Computed values

We ran HSE06 ΔSCF on r2SCAN+rVV10 geometries on a C atom (in C8H23OSb2Si2; bonded to 2 H, O and C) of the adsorbed product of the step O-Sb(OEt)2* + Sb(SiMe3)3 → O-Sb(OEt)(Sb(SiMe3)2)* + SiMe3(OEt) (earlier: Sb(OEt)3 binds at O-H and loses OEt as EtOH) on α-cristobalite SiO2(101) surface with 4.9 single silanol groups per nm² (areal coverage of 0.61 per square nanometer) (remark: its lab check passed, but had no case like this; the product may have lower forms; less sure, as electrons probably drifted into a level that the hole pulls down) and found that its binding energy Eb of the carbon 1s level with respect to the vacuum level of the surface without adsorbates (calibrated to one measured line) is 291.87 eV. We ran DD-r2SCAN on a lanthanum substitutional on hafnium neighboring a carbon substitutional on oxygen in o-HfO2 [Pca2_1] (lowest-energy configuration for each charge state) (remark: the supercell may bias an open shell's anisotropy; not checked against measurements) and found that its dE_f/dε for biaxial strain in the (001) plane, tension positive, q = 0 is -277 meV/% and its strain derivative of the defect formation energy under uniaxial tension along [100], charge state 0 is -145 meV/%.